compound; case; theory; remark; E_TS − E(separated reactants) [eV]; activation barrier from the adsorbed state [eV]
amorphous HfO₂ surface bearing 6.7 OH groups per nm²; "reaction O-[C3H9Si]* + HfCp(OMe)3 → O-Hf(C5H5)(OMe)2* + [C3H9Si]OMe (HfCp(OMe)3 = (cyclopentadienyl)trimethoxohafnium) at a full inhibitor layer of (dimethylamino)trimethylsilane (bound by SiMe3(NMe2) + H* → SiC3H9* + C2H7N; 2.5 per nm²), less one molecule per cell,, 1.19 nm² supercell"; rev-vdW-DF2//r2SCAN+rVV10; "not checked against measurements; from a constrained structure, not a true saddle; one patch of a glass that a learned potential made"; 0.07; 1.27